At the PET-OMAD-S (machine-learned potential) level, a nanosheet of ordered HfSe1.5S0.5 (uniaxially strained by -0.8% along a shortest lattice vector) shows a strain energy of 0.470 meV/atom and a 2D uniaxial stress σ (positive in tension) of -0.486 N/m. According to PET-OMat-S (machine-learned potential), IrNiGe2 [Pmn21] (ε_biax = +2% in the (001) plane, all other strains zero) has a strain energy of 13.34 meV/atom and a mean in-plane normal stress in the tension-positive convention of 6.763 GPa. According to PBE, ordered Hf0.25Ti0.75O2 [C2/m] (uniaxial [001] strain of +1.6%) has a strain energy of 1.306 meV/atom and a uniaxial stress (tension positive) of 2.366 GPa. According to SCAN, marcasite-type RuSb2 (biaxial ε_∥ = -2.4%, (001) plane) has a strain energy of 27.20 meV/atom and a mean in-plane normal stress in the tension-positive convention of -8.867 GPa. At the SevenNet-l3i5 (machine-learned potential) level, CrPAs [C2/m] (shear strain of +1.5% between the [010] and [001] directions) shows a strain energy of 0.551 meV/atom and a shear stress σ_s of 0.837 GPa. At the MACE-MPA-0 (machine-learned potential) level, ordered FeGe0.25Si0.75 [R3] (biaxial ε_∥ = -1%, (0001) plane) shows a strain energy of 2.767 meV/atom and a mean in-plane normal stress in the tension-positive convention of -4.038 GPa. According to MACE-MPA-0 (machine-learned potential), Mn3GaN [P4/mmm] (biaxial ε_∥ = +1.5%, (001) plane) (remark: not the ground state) has a strain energy of 3.813 meV/atom and a mean in-plane normal stress in the tension-positive convention of 3.573 GPa. At the PET-OMAD-S (machine-learned potential) level, ordered PbZr0.5Ti0.5O3 [P4mm] (ε_biax = +1% in the (001) plane, all other strains zero) shows a strain energy of 2.518 meV/atom and a mean in-plane normal stress in the tension-positive convention of 2.935 GPa. According to PET-OMAD-S (machine-learned potential), Ge2SiN4 [I-42d] (biaxial ε_∥ = -2.25%, (100) plane) has a strain energy of 9.351 meV/atom and a mean in-plane normal stress in the tension-positive convention of -6.125 GPa. At the PBEsol+D3(BJ) level, ordered In0.5Ga0.5As [P3m1] (biaxial ε_∥ = -3%, (10-10) plane) shows a strain energy of 18.05 meV/atom and a mean in-plane normal stress in the tension-positive convention of -3.969 GPa. At the PBEsol level, ordered Mg0.125Zn0.125Hg0.75Se0.125S0.125Te0.75 [R3m] (biaxial ε_∥ = -0.75%, (0001) plane) shows a strain energy of 0.840 meV/atom and a mean in-plane normal stress in the tension-positive convention of -0.564 GPa. At the Stillinger-Weber (force field) level, CdZn2SeTe2 [Cm] (+2.4% biaxial strain in the (010) plane, other dimensions held) shows a strain energy of 13.14 meV/atom and a mean in-plane normal stress in the tension-positive convention of 2.966 GPa. At the LDA level, ZrBr4 [P2/c] (+3% biaxial strain in the (001) plane, other dimensions held) shows a strain energy of 5.455 meV/atom and a mean in-plane normal stress in the tension-positive convention of 0.868 GPa. At the PBEsol level, a nanosheet of Sb2Ge3O9 (uniaxially strained in-plane by +1.5%, normal to a shortest lattice vector, remaining dimensions unchanged) shows a strain energy of 0.369 meV/atom and a 2D uniaxial stress σ (positive in tension) of 0.296 N/m. At the PET-MAD-S 1.6 (machine-learned potential) level, a nanosheet of MoSe2 (uniaxially strained by -0.5% along a shortest lattice vector) shows a strain energy of 0.267 meV/atom and a 2D uniaxial stress σ (positive in tension) of -0.516 N/m. According to MACE-MPA-0 (machine-learned potential), a sheet of Pt3TeS2Se3 (-2% biaxial strain in its plane) has a strain energy of 8.101 meV/atom and an average in-plane stress σ_2D (+ tensile, − compressive) of -1.682 N/m. According to MACE-MPA-0 (machine-learned potential), Ti2Ta2Ru5Al [Amm2] (uniaxial [001] strain of +2%) has a strain energy of 4.559 meV/atom and a uniaxial stress (tension positive) of 4.892 GPa. According to PET-OMat-S (machine-learned potential), Nb2CuAl [Pmmm] (-0.5% biaxial strain in the (001) plane) has a strain energy of 0.628 meV/atom and a mean in-plane normal stress in the tension-positive convention of -1.170 GPa. At the PBE level, zincblende Si0.5Ge0.5 (biaxial ε_∥ = -0.75%, (001) plane) shows a strain energy of 1.136 meV/atom and a mean in-plane normal stress in the tension-positive convention of -1.115 GPa. According to GFN1-xTB (tight binding), Ga3AlSbPAs2 [Pm] (+1.5% biaxial strain in the (001) plane, other dimensions held) has a strain energy of 4.731 meV/atom and a mean in-plane normal stress in the tension-positive convention of 2.017 GPa. At the EAM (force field) level, D022 TaAl3 [I4/mmm] (+2% uniaxial strain along [110]) shows a strain energy of 2.463 meV/atom and a uniaxial stress (tension positive) of 2.172 GPa. At the PBE level, ordered Cd0.5Hg0.5InAlO4 [Pm] (biaxial ε_∥ = -1.6%, (001) plane) shows a strain energy of 4.661 meV/atom and a mean in-plane normal stress in the tension-positive convention of -3.604 GPa. At the PBEsol level, ZrTiO4 [Cmmm] (+3% shear strain between [100] and [010]) shows a strain energy of 1.323 meV/atom and a shear stress σ_s of 1.235 GPa. According to PBE, Sn2GeSi [Pmm2] (+0.5% uniaxial strain along [001]) has a strain energy of 0.133 meV/atom and a uniaxial stress (tension positive) of 0.305 GPa.